Computed values

1. O in fcc Rh (at the Σ3 (111)[1-10] coherent twin STGB), solute concentration per unit boundary area: 1.33 nm⁻²: RPBE (remark: the same calculation in r2SCAN missed its lab check; the solute's site lies off the boundary plane) impurity segregation energy at its preferred segregation site, relative to its preferred site in bulk rhodium (negative if bound) -0.03 eV